Calculated properties

| compound | space group | system | functional | remark | ²⁷Al principal hyperfine constant Aii (smallest in magnitude) [MHz] | intermediate-magnitude principal value of the ²⁷Al hyperfine tensor [MHz] | largest-magnitude principal component of A(²⁷Al) [MHz] |
|---|---|---|---|---|---|---|---|
| wurtzite AlN | #186 | Al_N, charge -1, spin 1/2, about Cs symmetry, nucleus: Al with 4 Al at 2.25 to 2.27 Å, part of the defect and with the most spin | hybrid DFT (HSE06) | the isotropic part lacks core polarization | -50.1 | -55.0 | 129 |
| alpha-Al2O3 | - | Fe_Al, charge -2, spin 3/2, about C3 symmetry, nucleus: Al with 6 O at 1.89 to 1.93 Å, 2.77 Å from the atom with the most spin | hybrid DFT (HSE06) | the isotropic part lacks core polarization | 0.98 | -1.75 | -1.75 |